DFT results

crystal	space group	case	functional	minimum optical phonon frequency ω_min at the Γ point (imaginary modes negative) [cm^-1]
Mo₃W₄Ta	Cmmm	-	PET-OMat-S (machine-learned potential)	47.36
spinel CdY₂S₄	-	+0.5% isotropic strain within the (001) plane	DFT (PBEsol)	52.54